crystal & case & theory & remark & enthalpy relative to the separated reactants at 298 K [kJ mol⁻¹] \\
\hline
reactant complex for gas-phase oxidative addition of HCl to Mo(CH₂CHCHCH₂)₂ to give MoH(CH₂CHCHCH₂)₂Cl & triplet state & ωB97M-V//ωB97X-D3(BJ) & not checked against measurements & -11.3 \\
exit-channel complex of the protolysis RhF₅I(g) + HI(g) → RhF₄I₂(g) + HF(g) & spin doublet & ωB97M-V//ωB97X-D3(BJ) & not checked against measurements; spin-contaminated; a ground state's spin is unsure & -241.2 \\
reactant complex of the gas-phase addition MoO2Cl2 + SiH3N(CH3)2 → MoO(N(CH3)2)(SiH3O)Cl2 & multiplicity: singlet & r²SCAN-D4//ωB97X-D3(BJ) & not checked against measurements & -56.1 \\
pre-reactive complex in the gas-phase reaction of PtF₆ with (CH₃)₃CNH₂ forming Pt((CH₃)₃CNH)F₅ and HF & triplet state & PBE0-D3(BJ)//ωB97X-D3(BJ) & not checked against measurements; strong spin-orbit coupling is left out & -225.6 \\